r2SCAN meta-GGA predicts that Sr3ZrO5 (P-1) has a volume per atom of 16 Å³ per atom.
r2SCAN meta-GGA predicts that HfTi2N4 (C2/c) has a volume per atom of 12 Å³ per atom.
HSE06+D3 gives O7 Ti1 W2 (C2/c) a volume per atom of 11 Å³ per atom.
r2SCAN+rVV10 predicts that PtGeBr4 (P-1) has a volume per atom of 31 Å³ per atom.